First-principles data

## ScHf₃S₆ in C2/m
r2SCAN+rVV10 results
shear modulus: 54 GPa
Young's modulus: 132 GPa

## LaPdIn₂ in Cmcm
r²SCAN results
shear modulus: 25 GPa
Young's modulus: 67 GPa

## HgGeS in Pmmn
r2SCAN+rVV10 results
shear modulus: 9 GPa
Young's modulus: 25 GPa

## delta-gallium monoselenide in P6₃mc
r2SCAN+rVV10 results
shear modulus: 20 GPa
Young's modulus: 49 GPa

## InGa2AlO6 in Cm
r2SCAN+rVV10 results
shear modulus: 70 GPa
Young's modulus: 186 GPa

## Sr₄In₂N in I4₁/amd
r2SCAN+rVV10 results
shear modulus: 27 GPa
Young's modulus: 65 GPa

## Cu₃HfTe₄ in P4̄3m
r²SCAN results
shear modulus: 16 GPa
Young's modulus: 41 GPa

## TiNiCu in I4mm
r²SCAN results
shear modulus: 67 GPa
Young's modulus: 178 GPa

## Hf24GaGe15 in Imm2
r²SCAN results
shear modulus: 91 GPa
Young's modulus: 225 GPa

## Ba₂SrIn₂O₆ in I4/mmm
r²SCAN results
shear modulus: 47 GPa
Young's modulus: 122 GPa

## YPd₄Au₇ in P1̄
r²SCAN results
shear modulus: 35 GPa
Young's modulus: 97 GPa

## Cu₈Al₁₅SiO₃₂ in C2/m
r2SCAN+U results
shear modulus: 92 GPa
Young's modulus: 241 GPa

## V₄SiC₂ in Cmcm
GGA-PBEsol results
shear modulus: 126 GPa
Young's modulus: 324 GPa

## Ta7Nb8C16Po in P-1
r²SCAN results
shear modulus: 207 GPa
Young's modulus: 505 GPa

## HgCd4S5 in I-4
r2SCAN+rVV10 results
shear modulus: 15 GPa
Young's modulus: 43 GPa

## LuRh₂Tl in Fm3̄m
r²SCAN results
shear modulus: 59 GPa
Young's modulus: 156 GPa